r²SCAN predicts that Mo on Be's site in wurtzite BeO (P63mc) has a Bader charge of the Mo atom (defect charge +4) of 2.81 e, a Bader charge of the Mo atom (defect charge +3) of 2.54 e, a Bader charge of the Mo atom (defect charge +2) of 2.20 e, a Bader charge of the Mo atom (defect charge -1) of 0.84 e, a Bader charge of the Mo atom (defect charge -2) of 0.23 e and a Bader charge of the Mo atom (defect charge -3) of -0.55 e.
r²SCAN predicts that interstitial Mo in ferroelectric LiNbO3 (R3c) (remark: the guest may have taken a host atom's site) has a Bader charge of the Mo atom (defect charge +6) of 2.90 e, a Bader charge of the Mo atom (defect charge +5) of 2.63 e, a Bader charge of the Mo atom (defect charge +4) of 2.34 e and a Bader charge of the Mo atom (defect charge +3) of 2.02 e.
r2SCAN+rVV10 gives In-site Mo in zincblende InP a Bader charge of the Mo atom (defect charge +1) of 1.09 e and a Bader charge of the Mo atom (defect charge -1) of 0.85 e.
r²SCAN predicts that Mo in an interstitial position in zircon-type HfSiO4 has a Bader charge of the Mo atom (defect charge +6) of 2.82 e, a Bader charge of the Mo atom (defect charge +5) of 2.51 e, a Bader charge of the Mo atom (defect charge +3) of 1.83 e, a Bader charge of the Mo atom (defect charge +2) of 1.44 e, a Bader charge of the Mo atom (defect charge +1) of 1.03 e and a Bader charge of the Mo atom (defect charge 0) of 0.54 e.
r2SCAN+rVV10 predicts that interstitial Mo in In3AlAs4 (P-43m) (an ordered alloy) has a Bader charge of the Mo atom (defect charge +3) of 0.85 e and a Bader charge of the Mo atom (defect charge +2) of 0.53 e.
r²SCAN gives Mo in an interstitial position in alpha-Ga2O3 (R-3c) a Bader charge of the Mo atom (defect charge +2) of 1.50 e.
r2SCAN+rVV10 predicts that the added Mo atom (originally bonded to 4 Mo) carrying 2 HCOO on Mo(110) with a single adatom (1.75 nm² cell) (remark: a state may be metastable) has a Bader charge of the Mo atom of 0.67 e, a total Bader charge of the ligands of -2.77 e, an outward displacement of the Mo atom of 0.03 Å, a length of the Mo atom's shortest bond to the surface of 2.35 Å and a number of the Mo atom's remaining bonds to the surface of 4.
r²SCAN gives Mo in an interstitial position in Al7GaN8 (Cm) (an ordered alloy) a Bader charge of the Mo atom (defect charge +3) of 1.30 e, a Bader charge of the Mo atom (defect charge +2) of 0.81 e, a Bader charge of the Mo atom (defect charge +1) of 0.27 e, a Bader charge of the Mo atom (defect charge 0) of -0.08 e, a Bader charge of the Mo atom (defect charge -1) of 0.15 e and a Bader charge of the Mo atom (defect charge -2) of 0.03 e.